famatinite (Cu3SbS4), Li_Sb, substitution level 1/4
functional: PBEsol
substitutional energy: -0.54 eV

LaRh2PtB (space group P2/m, monoclinic), Hf_La, substitution level 1/6
functional: HSE06
remark: doubtful: it includes the strain energy of another functional's geometry
substitutional energy: 0.27 eV

RbSr2BiO5 (space group Immm, orthorhombic), F_O (6-fold site), substitution level 1/20
functional: SevenNet-0 (machine-learned potential)
substitutional energy: -1.41 eV

Mg2Cd3S3Te2 (space group Cm), Bi substituting for S (site 2 of 3), 1 in 9
functional: r²SCAN
substitutional energy: 2.85 eV

MgCd5Se2Te4 (space group P3m1, trigonal), Sb_Te (site 3 of 4), substitution level 1/12
functional: MACE-MPA-0 (machine-learned potential)
substitutional energy: 1.41 eV

Fe4AlSi3 (space group P4/mmm, tetragonal), Sn_Al, substitution level 1/4
functional: PET-OMat-S (machine-learned potential)
substitutional energy: 2.76 eV

NiAs-type SnCu (space group P63/mmc), Rh substituting for Sn, 1 in 16
functional: PBEsol
remark: doubtful
substitutional energy: 1.53 eV

Hf6FeIn2 (space group P-62m, hexagonal), Zn_In, substitution level 1/6
functional: PBEsol
remark: doubtful
substitutional energy: 0.36 eV

Ba2CaB2S6 (space group C2/m), P substituting for S (site 1 of 2), 1 in 18
functional: r²SCAN
substitutional energy: 2.56 eV

Mn2CoGe (space group F-43m, cubic), Pd_Ge, substitution level 1/8
functional: r²SCAN
substitutional energy: -0.25 eV

Cs3Bi2Cl9 (cesium nonachlorodibismuthate) (space group P321, trigonal), Cd_Bi, substitution level 1/4
functional: PBEsol
substitutional energy: 1.47 eV

PtPd2Ni5Si4 (space group Pm, monoclinic), Ga_Si (next to 5 Ni, 2 Pd and 2 Pt), substitution level 1/8
functional: SOGGA11
substitutional energy: 0.17 eV

Mg2GeSiN4 (space group Pmn21), Bi substituting for Si, 1 in 4
functional: BEEF-vdW
substitutional energy: 6.08 eV

Hf2IrSi2 (space group C2/m), Bi substituting for Si, 1 in 12
functional: r²SCAN
substitutional energy: 4.16 eV

Sr3PtSn3 (space group P-1), Na substituting for Sr (15-fold site), 1 in 12
functional: PET-OMat-S (machine-learned potential)
substitutional energy: 1.20 eV

TaIr2Cu (space group P4/mmm, tetragonal), Mo_Ta, substitution level 1/8
functional: PBEsol
substitutional energy: 2.05 eV

Pd8SnAs2 (space group P-1, triclinic), Au_Pd (13-fold site), substitution level 1/24
functional: r²SCAN
substitutional energy: 0.46 eV

RbNa2Au3Bi2 (space group R-3m, rhombohedral), Ba_Rb, substitution level 1/4
functional: MACE-MPA-0 (machine-learned potential)
substitutional energy: -1.17 eV

MgSc4Zr (space group P4/mmm), Nb substituting for Sc (next to 8 Sc and 4 Zr), 1 in 16
functional: PET-OMat-S (machine-learned potential)
substitutional energy: 0.29 eV

Tl2Sn2S3 (space group C2/c, monoclinic), In_Sn, substitution level 1/8
functional: optB86b-vdW
remark: doubtful: it includes the strain energy of another functional's geometry
substitutional energy: 0.65 eV

HfSn3S5Se3 (space group Cm, monoclinic), Te_Se (site 2 of 3), substitution level 1/6
functional: r2SCAN+rVV10+SOC
remark: doubtful: it includes the strain energy of another functional's geometry
substitutional energy: 0.57 eV

Nb5Si3 (space group Fmmm), Pd substituting for Si (9-fold site), 1 in 12
functional: SevenNet-0 (machine-learned potential)
substitutional energy: 1.73 eV

SnGe3Se8 (space group C2), Te substituting for Se (site 4 of 4), 1 in 24
functional: PBEsol
substitutional energy: 0.44 eV

K2Hg2SO3Cl4 (space group P21/m, monoclinic), In_Hg (next to 2 Cl), substitution level 1/4
functional: r²SCAN
substitutional energy: -0.53 eV

Ba2Sc2O5 (space group Pbam), Sr substituting for Ba, 1 in 8
functional: PET-OMat-S (machine-learned potential)
substitutional energy: -0.12 eV

hexagonal gallium(III) sulfide, Ge_S (site 3 of 3), substitution level 1/18
functional: mBEEF
remark: doubtful: it includes the strain energy of another functional's geometry
substitutional energy: 2.33 eV

HfZr3STe7 (space group P3m1, trigonal), Ti_Hf, substitution level 1/4
functional: rVV10
substitutional energy: 0.40 eV

Ni6Zn2C (space group Fm-3m), Al substituting for Zn, 1 in 8
functional: PBEsol
remark: doubtful
substitutional energy: -1.02 eV

L12 Pd3Sn (space group Pm-3m), Mo substituting for Pd, 1 in 24
functional: LDA
remark: doubtful: it includes the strain energy of another functional's geometry
substitutional energy: 2.23 eV

Ti2V2GeSi (space group P4mm, tetragonal), Ta_V, substitution level 1/8
functional: r2SCAN+SOC
substitutional energy: 0.46 eV

Cd3Zn4S3Te4 (space group R3m, rhombohedral), Se_S (site 2 of 3), substitution level 1/9
functional: PBEsol
remark: doubtful: it relaxed to a cell whose proportions differ from the given one's by over 8%
substitutional energy: 0.12 eV

AlPO4 (space group Cmcm), As substituting for P, 1 in 8
functional: PET-OMat-S (machine-learned potential)
substitutional energy: 4.11 eV